Simulation summary

crystal & space group & theory & remark & result \\
\hline
GaAsSb (Sb fraction 0.0625)/GeSn (Sn fraction 0.125) heterojunction, coherently strained to (110)-oriented GaAs & - & HSE06+SOC & this method failed a lab check: barrier for electrons & conduction band offset E_c(second layer) − E_c(first layer) -0.148 eV \\
Im-3m Nb(110) on Pnma SrTa2O6(100) & - & r²SCAN+rVV10 & - & minimum atom–atom distance between film and substrate 2.06 Å; interface dipole Δ 1.41 eV \\
ordered TiGe0.125Si0.875 & P-1 & r2SCAN & - & G 102 GPa; modulus of elasticity 250 GPa \\
Mo0.25W0.75Te2/WTe2 bilayer & - & HSE06 with r²SCAN's spin-orbit shift & - & computed energy gap of the bottom layer 1.14 eV; computed energy gap of the top layer 1.22 eV \\